{"compound": "Ba3IrO6", "space_group": "Fm-3m", "method": "DFT-r2SCAN", "cell volume per atom [A^3/atom]": 17.1}